When a surface N atom (bonded to 2 H and Al, and to Al of the adsorbate; donating 2 H bonds to N; level with the adsorbate-free surface's top heavy atom) beside the adsorbed product of the step N-AlMe2* + N2H4 → N-AlMe(NHNH2)* + CH4 (earlier: AlMe3 monomer binds at N-H and loses Me as CH4) on AlN(10-10) with coadsorbed NH2 and H, one on each first-layer Al and N atom, respectively (adsorbed at a surface density of 1.08 × 10¹⁴ per cm²) is calculated with r²SCAN+rVV10 (remark: the product may have lower forms), the d_N-H is 1.02 Å, the d_N-Al is 1.88 Å, the d(N–Al_ads) is 1.94 Å and the min. donated HB length (H···N) is 2.15 Å.